Calculated properties

## MgZn3Se4 (P-43m), Pd on Mg's site, an ordered alloy
DD-RSH-CAM results
distance from the Pd atom to its nearest neighbour, Se (charge +1): 2.46 Å
displacement of the Pd atom from the lattice site (charge +1): 0.01 Å
distance from the Pd atom to its nearest neighbour, Se (charge 0): 2.50 Å
displacement of the Pd atom from the lattice site (charge 0): 0.21 Å
distance from the Pd atom to its nearest neighbour, Se (charge -1): 2.55 Å
displacement of the Pd atom from the lattice site (charge -1): 0.02 Å